{"compound": "MoWHfTa", "space_group": "F4̄3m, No. 216", "method": "HSE", "remark": "doubtful: it includes the strain energy of another functional's geometry", "ΔE_f [eV/atom]": 0.04}
{"compound": "ordered Si₀.₅Ge₀.₅", "space_group": "P3̄m1, No. 164", "method": "r²SCAN", "calculated density [g/cm³]": 3.917, "average distance from each atom to its closest neighbor [Å]": 2.396, "lattice parameter along the a axis [Å]": 3.907, "cell parameter along the c axis [Å]": 6.458, "minimum nearest-neighbour distance for Si [Å]": 2.379}
{"compound": "strontium aluminum niobate", "space_group": "Fm3̄m, No. 225", "system": "+3% [111] uniaxial strain", "method": "M08-HX", "calculated electronic band gap [eV]": 7.51}
{"compound": "GaZr₃", "space_group": "Pm3̄n, No. 223", "method": "GGA-PBEsol", "calculated electronic band gap [eV]": 0.00}
{"compound": "Sn₂AgYS₄", "space_group": "P2/m, No. 10", "method": "HSE", "volume [Å³ per atom]": 23.1}
{"compound": "ordered Ge₀.₇₅Si₀.₂₅", "space_group": "P4̄m2, No. 115", "system": "+3% strain along [001], no Poisson relaxation", "method": "r²SCAN", "strain energy per atom [meV atom⁻¹]": 8.232, "σ_uniaxial (tensile > 0) [GPa]": 4.093}
{"compound": "dimanganese nitride", "space_group": "P6₃/mmc, No. 194", "system": "+2.4% (0001) biaxial strain", "method": "TPSS", "volume [Å³ per atom]": 9.0}
{"compound": "sodium zinc arsenate", "space_group": "I4̄, No. 82", "method": "GGA-PBEsol", "lowest optical phonon frequency at Γ (imaginary shown as negative) [cm-1]": 111.8, "relative permittivity ε_r (electronic contribution, averaged over directions)": 2.953, "orientationally averaged refractive index in the long-wavelength limit": 1.718, "birefringence (n_e − n_o)": 0.027}
{"compound": "Pt2Cu2AsPS4", "space_group": "Cm", "method": "LDA", "volume [Å³ per atom]": 16.4}
{"compound": "ordered GeS₀.₅Se₁.₅", "space_group": "P3̄m1, No. 164", "method": "HSE", "calculated electronic band gap [eV]": 0.43}
{"compound": "ScInN2", "space_group": "P3m1", "method": "PET-OMat-S (machine-learned potential)", "lowest optical phonon frequency at Γ (imaginary shown as negative) [cm-1]": 122.5}
{"compound": "Mn₃Nb₂Si", "space_group": "R3̄m, No. 166", "method": "SevenNet-l3i5 (machine-learned potential)", "lowest optical phonon frequency at Γ (imaginary shown as negative) [cm-1]": 125.3}
{"compound": "Fr₂AsOCl₄F", "space_group": "I4mm, No. 107", "system": "-1.6% [001] uniaxial strain", "method": "HSE", "lattice parameter along the a axis [Å]": 7.231, "cell parameter along the c axis [Å]": 10.59, "calculated density [g/cm³]": 4.186, "average distance from each atom to its closest neighbor [Å]": 2.422, "minimum distance from O to its nearest neighbors [Å]": 1.649, "d_max from O to its first coordination shell [Å]": 1.649}
{"compound": "ZnRb₂O₂", "space_group": "I4/mmm, No. 139", "method": "GGA-PBEsol", "ΔE_f [eV/atom]": -1.31}
{"compound": "Al₂GaBSb₄", "space_group": "Pmm2, No. 25", "method": "HSE", "calculated lowest direct band-gap energy E_dir [eV]": 0.776}
{"compound": "InPtZrLi", "space_group": "F4̄3m, No. 216", "method": "GGA-PBEsol", "average electron effective mass [m0]": 1.41}
{"compound": "MgNa2SnSSe3", "space_group": "Cm", "system": "on the lattice of MgAg2SnSSe3", "method": "PET-OMat-S (machine-learned potential)", "remark": "without LO-TO splitting", "maximum zone-center phonon frequency (no LO-TO splitting) [cm-1]": 332}
{"compound": "In4Al2PSb5", "space_group": "P3m1", "system": "on the lattice of Ga4Al2PSb5", "method": "GGA-PBEsol", "remark": "without LO-TO splitting", "maximum zone-center phonon frequency (no LO-TO splitting) [cm-1]": 357}
{"compound": "PdOsP", "space_group": "F4̄3m, No. 216", "method": "r²SCAN-L", "volume [Å³ per atom]": 14.7}
{"compound": "YFrSe₂", "space_group": "R3̄m, No. 166", "system": "+1.6% [112̄0] uniaxial strain", "method": "r²SCAN", "volume [Å³ per atom]": 33.7}
{"compound": "In₂B₃P₅", "space_group": "Imm2, No. 44", "method": "r²SCAN", "calculated density [g/cm³]": 4.291, "average distance from each atom to its closest neighbor [Å]": 2.084, "lattice parameter along the a axis [Å]": 3.480, "b [Å]": 18.64, "cell parameter along the c axis [Å]": 4.974, "avg. NN distance at the In site (4 neighbors) [Å]": 2.492}
{"compound": "ordered MoS₀.₅Te₁.₅", "space_group": "P3̄m1, No. 164", "method": "BEEF-vdW", "remark": "doubtful: the gap is so narrow that the bands may be crossed or inverted", "calculated lowest direct band-gap energy E_dir [eV]": 0.948}
{"compound": "CuFeN", "space_group": "P4/nmm, No. 129", "system": "12 GPa", "method": "TPSS", "electronic density of states near the Fermi level (within about 0.2 eV) [states/eV per atom]": 1.003, "spin polarization P close to the Fermi level [%]": -44.37, "largest single-site spin moment (m_max) [μ_B]": 1.981}
{"compound": "VSrAsO₆", "space_group": "P312, No. 149", "method": "HSE", "volume [Å³ per atom]": 12.6}